DFT results

- reactant-side complex (gas-phase protolysis, Ta(CH3)3Cl2 + CH3OH → Ta(CH3O)(CH3)2Cl2 + CH4), total electron spin 0: ωB97X-D3(BJ) Ta-C internuclear distance for the bond broken in going from reactants to products 2.18 Å, MBO(Ta–C) for the bond broken during the reaction 1.03, H-O internuclear distance for the bond broken in going from reactants to products 0.96 Å, MBO(H–O) for the bond broken during the reaction 0.94, Ta–O distance (bond formed in the reaction) 2.47 Å, Ta–O Mayer BO (bond made in the reaction) 0.23
- reactant-side complex (gas-phase protolysis, Ta(CH3)3Cl2 + HCOOH → Ta(HCOO)(CH3)2Cl2 + CH4), total electron spin 0: ωB97X-D3(BJ) Ta-C internuclear distance for the bond broken in going from reactants to products 2.16 Å, MBO(Ta–C) for the bond broken during the reaction 1.10, H-O internuclear distance for the bond broken in going from reactants to products 0.99 Å, MBO(H–O) for the bond broken during the reaction 0.89, Ta–O distance (bond formed in the reaction) 2.48 Å, Ta–O Mayer BO (bond made in the reaction) 0.22